First-principles data

Formula & System & Theory & Remark & Free-energy change ΔG from reactants to products at 25 °C [kJ mol⁻¹] \\
\hline
aqueous reaction H3PO4 + Al(OH)2(OAlF2(H2O))(H2O) → P(O)(OH)2(OAlF2(H2O)) + Al(OH)3(H2O) & undissociated solutes at 1 mol L⁻¹ in pure water, no explicit solvent molecules & LC-ωPBE-D3(BJ)/SMD//B3LYP-D4 & checked against only a few measurements & 4.6 \\